Compound	Space group	Theory	Remark	Enthalpy of mixing ΔH_mix from the C2 end members CsAsF4 and KAsF4 [meV atom⁻¹]
CsKAs2F8	C2	HSE06	doubtful: it includes the strain energy of another functional's geometry	1.301